Computed values

DFT (PBEsol) run on tetragonal perovskite SrSnO₃, under an applied pressure of 7.5 GPa (remark: doubtful: it includes the strain energy of another functional's geometry) finished: H − H(Pm3̄m) = -42.15 meV/atom
DFT (PBEsol) run on cubic BaZrO₃, optimized at 8 GPa from an initial P4mm cell finished: H − H(Pm3̄m) = 0.00 meV/atom